Calculated properties

Q: What does DFT-PBEsol give for Ga4AlP3As2 (space group F222) (remark: doubtful: it relaxed to a cell whose proportions differ from the given one's by over 8%)?
A: The reciprocal of the direction-averaged inverse hole effective mass is 0.188 mₑ.

Task: estimate the DFT (LDA) result for V substituting for Ge (site 1 of 2) in GeS2 (space group Fdd2) (1 in 12).
Answer: total spin magnetic moment of the cell 1 μB and maximum local spin moment 0.820 μB

Q: What does AM05 give for the Sn_Al defect in NiZnAl4 (space group Fddd) (1 in 16) (remark: doubtful: it includes the strain energy of another functional's geometry)?
A: The substitutional energy is 0.28 eV.

Q: What does DFT-PBEsol give for Sn4GeC3 (space group Cm)?
A: The V/N is 18.9 Å³ per atom.

Task: estimate the r2SCAN+D3(BJ) result for the (100) surface of In2Ga2BAs5 (space group I-4m2) (7.9 Å film).
Answer: E_vac − E_VBM 4.67 eV

Q: What does DFT (r2SCAN) give for NbCr6Ge6 (space group P6/mmm)?
A: The a-axis lattice constant is 4.967 angstrom, the lattice parameter c is 8.235 angstrom, the D_calc is 7.934 g/cm3, the average distance from each atom to its closest neighbor is 2.531 angstrom and the mean bond length at the Ge site for 6-fold coordination is 2.536 angstrom.

Q: What does DFT (LDA) give for the neutral Va_Al defect in Y2ZnAl (space group Fm-3m) (32-atom cell, from the pure elements) (remark: doubtful: it includes the strain energy of another functional's geometry)?
A: The energy of formation is 2.03 eV.

Task: estimate the DFT (r2SCAN) result for the neutral Va_Ba defect in Ba2ScTiO6 (space group Fm-3m) (30-atom cell).
Answer: near-Fermi-level density of states (DOS, window half-width ≈ 0.4 eV) 0.498 states/eV per atom, spin polarization ratio near the Fermi energy -80.67 %, total spin magnetic moment of the cell 5 μB and maximum local spin moment 0.369 μB